DFT results

## monoclinic HfO2 in P21/c, interstitial C, net spin 0 μB at charge 0 and 1 μB at charge -1, in a metastable form at charge 0
HISS results
remark: a lower electronic state was found; one charge is never the lowest (negative U); such barriers missed their lab check, and real ones can be far lower
classical electron trapping barrier from configuration-coordinate potential energy curves, defect charge 0 before capture: 0.10 eV
E<sub>b</sub> (Marcus), electron capture, q = 0: 0.07 eV